DFT results

Q: What does DFT-HSE06 give for LuBiO4 (space group P21/c) (+0.5% uniaxial strain along [001])?
A: The calculated Eg (direct) is 2.420 eV.

Task: estimate the DFT-HSE06 result for Sc3InSe3S3 (space group R3).
Answer: calculated Eg (direct) 2.561 eV

Q: What does PBEsol+D3 give for Lu2Te3 (lutetium telluride) (space group R-3m)?
A: The calculated Eg (direct) is 1.544 eV.

Task: estimate the DFT-HSE06 result for ordered Sc2Si0.5Ge0.5O5 (space group I-4m2).
Answer: calculated Eg (direct) 4.652 eV